Compound  Space group  Functional  Remark  E_f [eV atom⁻¹]
SnHfO4  P-421m  r2SCAN meta-GGA  -  -2.79
AuHgH3  Pm-3m, no. 221  PET-MAD-S 1.6 (machine-learned potential)  -  0.91
HfTi5N6  P-1, no. 2  DFT (PBE)  doubtful: it relaxed to a cell whose proportions differ from the given one's by over 8%  -1.69
Ge7Si  R3  DFT (PBEsol)  doubtful: it includes the strain energy of another functional's geometry  0.12
LaCd2Ge2  P-3m1, no. 164  LAK  doubtful: it includes the strain energy of another functional's geometry  -0.33
In3Al3P2Sb4  P3m1, no. 156  DFT (PBEsol)  -  -0.14
PtPd2NiSi4  Pm, no. 6  MACE-MPA-0 (machine-learned potential)  -  -0.57
BaPbO3  Imma, no. 74  r2SCAN meta-GGA  doubtful: it includes the strain energy of another functional's geometry  -1.98